GaAlNP (P3m1), (11-20) surface, 7.1 Å film; rSCAN; valence band maximum below the vacuum level 5.7 eV
CdHgZnS3 (Imm2), (010) surface, 4.0 Å film; PBE0@PBE; valence band maximum below the vacuum level 6.6 eV
NaLiO8Cl2 (Amm2), (010) surface, 3.4 Å film; DFT (PBE); valence band maximum below the vacuum level 7.4 eV
MgSn2O3 (P21/m), (010) surface, 4.0 Å film; DFT (PBE); valence band maximum below the vacuum level 4.8 eV